DFT results

La2CoNi3Ge4 (P-4m2) by DFT-r2SCAN → ω_p 2.75 eV, RMS Fermi velocity 2.92 ×10⁵ m/s, ρ_0 × λ 21.4 ×10⁻¹⁶ Ω m², lowest Drude plasma frequency 2.02 eV, max. plasma freq. 3.05 eV, product of resistivity and electron mean free path along the most favourable axis 17.8 ×10⁻¹⁶ Ω m²